* PtSrSb (P-6m2): r²SCAN V/N 26.9 Å^3/atom
* AlZr2Si2 (Immm), (1 0 0) slab, d_slab = 7.7 Å: LDA work function Φ 4.45 eV
* BiLa2Te (R-3m), (11-20) slab, d_slab = 9.2 Å: GGA-PBEsol work function Φ 3.24 eV
* RbSr2TaO5 (Immm), (100) surface, 8.0 Å film: optB86b-vdW (remark: doubtful: it includes the strain energy of another functional's geometry) surface energy σ 0.96 J/m^2
* BeSrAsH (P4/nmm), neutral H interstitial (H_{i}), periodic cell with 32 atoms: LAK computed width of the largest electronic gap close to EF 1.427 eV, computed energy gap between occupied and unoccupied states 0.000 eV
* Ga3PtFe2U3 (P3), substitutional Cu on the Fe site (Cu_{Fe}) (next to 6 Ga and 3 U), 1 out of 6: GGA-PBEsol (remark: doubtful) substitution energy 0.40 eV
* Al2CuAgTe4 (I-42m), (1 0 0) slab, d_slab = 6.1 Å: HSE06 surface energy σ 0.70 J/m^2
* Ta2Zr3HfN6 (Cm), neutral Zr antisite on the Ta site (Zr_{Ta}) (site 2 of 2), 36-atom supercell, elemental reference states: GGA-PBEsol defect formation enthalpy ΔHf -1.27 eV
* GaPt3Sc4 (R-3m), (11-20) slab, d_slab = 6.9 Å: GGA-PBEsol N(E) within ~0.2 eV of EF 0.678 states/eV per atom
* BaAgSb (I41md): r²SCAN lattice constant a 4.797 angstrom, c-axis lattice parameter 16.75 angstrom, calculated density 6.323 g/cc, average nearest-neighbour interatomic distance 3.072 angstrom, shortest nearest-neighbor distance 2.776 angstrom
* Pb4STeSe2 (P4/mmm): SCAN (remark: doubtful: it includes the strain energy of another functional's geometry) ΔE_mix vs. P4/mmm Pb4STe3 and P4/mmm Pb4SSe3 9.870 meV atom⁻¹
* ScSeS (C2/m), (0 0 1) slab, d_slab = 20.2 Å: HSE06 computed band gap Eg 1.38 eV
* RbCs3Br4F4 (Amm2): r²SCAN Hill shear modulus 7.77 GPa, Young's modulus (Voigt–Reuss–Hill average) 20.69 GPa, ΔE_mix vs. I4/mmm RbBrF and I4/mmm CsBrF 5.488 meV atom⁻¹, VRH Poisson's ratio 0.332, longitudinal sound velocity vl (polycrystalline) 2.755 km s⁻¹, S-wave velocity of the polycrystalline material 1.383 km s⁻¹
* AuSn4, (001) film, about 10 Å thick, with Sb for the outermost Sn: optB86b-vdW work function Φ 4.37 eV
* In2Zn3Se6 (P3m1): PBE0 computed width of the largest electronic gap close to EF 1.037 eV, computed energy gap between occupied and unoccupied states 1.037 eV
* Rh2Ni3 (Immm), (001) surface, 12.8 Å film: HSE06 computed band gap Eg 0.00 eV
* AlGa7Se7S (P3m1): DD-PBE0 computed width of the largest electronic gap close to EF 1.844 eV, computed energy gap between occupied and unoccupied states 1.844 eV
* IrGe (Pnma), (1 1 0) slab, d_slab = 7.5 Å: r²SCAN surface energy σ 1.89 J/m^2
* AlGaIrCa (R3m), neutral Al monovacancy (V_{Al}), 52-atom supercell, elemental reference states: HSE06 (remark: doubtful: it includes the strain energy of another functional's geometry) defect formation enthalpy ΔHf 2.58 eV
* Ni3CuAl3 (R3m): GGA-PBEsol lattice constant a 2.670 angstrom, c-axis lattice parameter 42.20 angstrom, calculated density 6.127 g/cc, average nearest-neighbour interatomic distance 2.468 angstrom, shortest nearest-neighbor distance 2.408 angstrom
* GaMn8Ti3 (P3m1), substitutional vanadium on the Ti site (next to 1 Ga, 12 Mn and 3 Ti), 1 out of 9: r²SCAN N(E) within ~0.4 eV of EF 1.045 states/eV per atom
* NiRh4Ca2B4 (Fmmm), substitutional Cu on the Rh site (Cu_{Rh}) (site 1 of 2), 1 out of 12: GGA-PBEsol N(E) within ~0.4 eV of EF 0.224 states/eV per atom
* PdCo3 (I4/mmm): HSE06 N(E) within ~0.2 eV of EF 0.400 states/eV per atom, spin polarization P close to the Fermi level -53.15 %, max. atomic spin moment ms 2.175 Bohr magnetons
* Cu2Ag7 (C2/m), (1 0 0) slab, d_slab = 8.6 Å: HSE12s (remark: doubtful: it includes the strain energy of another functional's geometry) surface energy σ 0.98 J/m^2
* Ti2Ga2O7 (P2_1/c), (0 1 0) slab, d_slab = 9.8 Å: HSE06 surface energy σ 0.86 J/m^2
* ZrPd2In (P4/mmm), (110) surface, 4.8 Å film: GGA-PBEsol work function Φ 4.17 eV
* Li2AgI3 (Cmc21): optB88-vdW formation energy per atom -1.23 eV/atom
* CuNi2Mn (I4/mmm): PBEsol+DMFT largest persistent d-electron local moment in the paramagnet 3.341 Bohr magnetons, largest instantaneous d-electron local moment 3.535 Bohr magnetons
* Fe2Si (P-3m1), (11-20) slab, d_slab = 7.8 Å: SOGGA total magnetic moment per atom 0.91 μB/atom
* Ca4H6BrCl (C2/m): r²SCAN hole effective mass (harmonic mean over directions) 0.270 m0, Hill shear modulus 29.49 GPa, Young's modulus (Voigt–Reuss–Hill average) 72.97 GPa, ΔE_mix vs. P-3m1 Ca2H3Br and P-3m1 Ca2H3Cl 2.736 meV atom⁻¹, VRH Poisson's ratio 0.237, longitudinal sound velocity vl (polycrystalline) 5.653 km s⁻¹
* NbRb3S2Te2 (Fmm2): HSE06 computed band gap Eg 2.27 eV
* AlGaSb2O8 (P2): r²SCAN V/N 10.3 Å^3/atom